La2FeGa10 in I4/mmm
functional: DFT (r2SCAN)
crystal density: 6.83 g/cm³
energy relative to competing phases: -3 meV/atom
cohesive energy (E_coh): 3.61 eV atom⁻¹
density of states at the Fermi level: 0.24 per eV per atom

Fe2O3 (iron sesquioxide) in Cmce
functional: r²SCAN+U
crystal density: 4.81 g/cm³
energy relative to competing phases: 87 meV/atom
experimental value: Fe2O3 (trigonal, R-3c): density = 5240 kg/m³, or 5.24 g/cm³ (293 K)

brownmillerite barium indium oxide
functional: DFT (PBE)
crystal density: 6.15 g/cm³
energy relative to competing phases: -10 meV/atom
cohesive energy (E_coh): 4.71 eV atom⁻¹

MnCo2P in I-4
functional: DFT (r2SCAN)
crystal density: 7.46 g/cm³
energy relative to competing phases: 106 meV/atom
cohesive energy (E_coh): 4.39 eV atom⁻¹
density of states at the Fermi level: 0.29 per eV per atom

Ti2VN3 in I4/mmm
functional: DFT (r2SCAN)
crystal density: 5.57 g/cm³
energy relative to competing phases: 23 meV/atom
cohesive energy (E_coh): 6.46 eV atom⁻¹
density of states at the Fermi level: 0.33 per eV per atom

LiSnF3 in R3m
functional: DFT (r2SCAN)
crystal density: 4.53 g/cm³
energy relative to competing phases: 14 meV/atom
cohesive energy (E_coh): 4.19 eV atom⁻¹

Hg6PtCl4 in C2/m
functional: r²SCAN+rVV10
crystal density: 8.52 g/cm³
cohesive energy (E_coh): 1.93 eV atom⁻¹
density of states at the Fermi level: 0.113 per eV per atom

MnFeO2 in P-3m1
functional: r²SCAN+U+rVV10
crystal density: 5.63 g/cm³
energy relative to competing phases: 105 meV/atom

L10 MnIr
functional: DFT (r2SCAN)
crystal density: 15.14 g/cm³
cohesive energy (E_coh): 5.65 eV atom⁻¹
density of states at the Fermi level: 0.465 per eV per atom

Cs2AgMoCl6 in Fm-3m
functional: DFT (PBE)
crystal density: 3.91 g/cm³
energy relative to competing phases: 49 meV/atom
cohesive energy (E_coh): 3.19 eV atom⁻¹

Nb3Cl8 in P3m1
functional: r²SCAN+rVV10
crystal density: 3.82 g/cm³
energy relative to competing phases: -43 meV/atom
cohesive energy (E_coh): 4.45 eV atom⁻¹
experimental value: Nb3Cl8 (hexagonal, P-3m1): density = 3.87 g/cm³ (X-ray density)

CaBeGe in P4/nmm, no spin
functional: DFT (PBE)
crystal density: 3.59 g/cm³
cohesive energy (E_coh): 3.50 eV atom⁻¹
density of states at the Fermi level: 0.16 per eV per atom

Pb2PdBr6 in P2_1/c
functional: r²SCAN+rVV10
crystal density: 6.12 g/cm³
energy relative to competing phases: 33 meV/atom
cohesive energy (E_coh): 2.98 eV atom⁻¹

ZrMnGeH in P4/nmm
functional: DFT (r2SCAN)
crystal density: 7.15 g/cm³
energy relative to competing phases: -3 meV/atom
cohesive energy (E_coh): 4.33 eV atom⁻¹
density of states at the Fermi level: 0.33 per eV per atom

Rb7LiC48Cl8 in Pm
functional: r²SCAN+rVV10
crystal density: 2.64 g/cm³
energy relative to competing phases: 22 meV/atom
cohesive energy (E_coh): 6.61 eV atom⁻¹

Co4O(PO4)2Cl in C2
functional: r²SCAN+U
crystal density: 4.06 g/cm³
energy relative to competing phases: 28 meV/atom